Calculated properties

With HSE06, we obtain for Ti_In-Mg_In in bixbyite indium(III) oxide [No. 206] (charge +1, spin 1/2, on the In site with 6 O at a mean 2.18 Å and the In site with 6 O at a mean 2.19 Å, about C1 symmetry, nucleus: In with 6 O at 2.10 to 2.48 Å, 4.6 Å from the atom with the most spin) (remark: a lower, rearranged state exists) an e²Qq/h of ¹¹⁵In of -136 MHz, an asymmetry parameter η of 0.80, a ∫(ρ↑ − ρ↓) dV over the atom's Voronoi cell of 0.001 electrons, an integrated s spin density inside the atomic PAW sphere of -0.003 electrons, a p-projected spin magnetization within the atom's PAW sphere of -0.001 electrons and a d-projected spin magnetization within the atom's PAW sphere of 0.004 electrons. Calculations on an O atom (bonded to 2 In and 1 Zn; 3.11 Å from the defect) at an O vacancy holding one H (charge -1; as H on metal; the missing O was bonded to 2 In and 1 Ga; nearest metals In at 2.0 Å, Ga at 2.2 Å, In at 2.3 Å, In at 3.4 Å and Ga at 3.6 Å) in amorphous In-Ga-Zn oxide (In:Ga:Zn = 3:1:1) with LAK on r²SCAN geometries (remark: such values missed their lab check; a learned potential made the glass; metals trap two of the electrons, and in HSE06 such forms are almost never as stable as charge +1) yield a ¹⁷O QCC (C_Q) of 3.88 MHz. With HISS, we obtain for As_Si near the SiO2/Si3N4 interface (at a depth of 1.1 Å in amorphous SiO2 from interface 2, with 1 N and 3 O nearest neighbors) (remark: one site in one model; the same calculation in HSE06 missed its lab check) a +1/0 trap level above the valence band edge of amorphous Si3N4 of 1.50 eV and a 0/-1 trap level above the valence band edge of amorphous Si3N4 of 1.65 eV. With r²SCAN on HSE06 geometries, we obtain for B on C's site next to P on C's site in 4H-SiC [P63mc] (4H polytype, charge +1, spin 1/2, on the quasi-cubic site of C and the quasi-cubic site of C, about C1 symmetry, nucleus: Si with 2 C at 1.84 to 1.85 Å, 1 B at 1.93 Å and 1 P at 2.17 Å, 1.93 Å from the atom with the most spin) (remark: the isotropic part lacks core polarization) a ²⁹Si isotropic hyperfine coupling constant of -20.4 MHz and an anisotropic ²⁹Si hyperfine constant b (A∥ = a + 2b) of -7.75 MHz. Calculations on the reaction Cu(dmap)2* → Cu(dmap)* + dmap* on Al-terminated θ-CuAl2(001) precovered with 2.7 CH3CH(CH2)CH3 per nm² (1.83 nm² cell, dmap: 1-dimethylamino-2-propoxide) with optB88-vdW//rev-vdW-DF2 (remark: the same calculation in rev-vdW-DF2 missed its lab check on clean surfaces' barriers; the surface itself rearranges; the layer rearranges into a higher form than its reference, and a lower one may exist; the search may have missed a lower arrangement of the layer; any barrier to entering the layer is left out) yield an ETS − E(gas-phase reactant) of -4.53 eV. Calculations on MoCp2Cl2 adsorbed on Mo(110) precovered with 11.4 Si per nm² (1.75 nm² cell) with r²SCAN+rVV10//rev-vdW-DF2 (remark: the same calculation in rev-vdW-DF2 missed its lab check on clean surfaces; the surface itself rearranges) yield an energy of adsorption (negative = exothermic) of -1.48 eV. With r²SCAN with a full core hole, we obtain for an O atom (neighbours Ga at 1.85 Å (which has 4 O), Ga at 1.95 Å (5 O), Ga at 1.96 Å (4 O)) in a-In–Ga–Zn–O with cation ratio In:Ga:Zn = 2:3:1 (undefected host, quenched structure no. 3, broadening width 1 eV, energies corrected to reproduce the experimental peak in ZnO) (remark: such values missed their lab check; a learned potential made the glass) an O K-edge absorption onset at a cross section of 0.25 Mb of 532.18 eV, a centre of gravity of the oxygen K-edge X-ray absorption spectrum over 528–548 eV of 538.88 eV, an energy of the 1st of 3 peaks in the oxygen K-edge X-ray absorption spectrum of 534.4 eV, an O K-edge NEXAFS peak energy (2nd peak out of 3) of 538.5 eV and a position of the 3rd of 3 oxygen K-edge X-ray absorption peaks of 541.4 eV. With r²SCAN+rVV10, we obtain for a surface O atom (bonded to 4 Ga; 1.5 Å below the adsorbate-free surface's top heavy atom) beside reacted BCl3 (split into BCl2 (on Ga and O) and Cl (on Ga)) on clean (010) surface of β-Ga2O3 (surface concentration Γ = 0.73 nm⁻²) (remark: the surface is metastable, as it has a lower form; other products may be lower) a minimum O–Ga bond length of 1.93 Å and a d_max(O–Ga) of 2.21 Å.